Computed values

vitreous InGaZnO₄, reaction In-O + HBr → In-Br + H-O of one molecule with one In-O bond, typical site, 2.08 Å In–O bond between the attacked In (bonded to 6 O) and the leaving O (bonded to 2 Ga and 2 In, at 104°, 122° and 131° to the bond), molecule absent; r²SCAN+rVV10 (remark: a learned potential made the glass); net charge on the attacked In by Bader partitioning: 1.97 e; Bader effective charge of the departing O atom: -1.29 e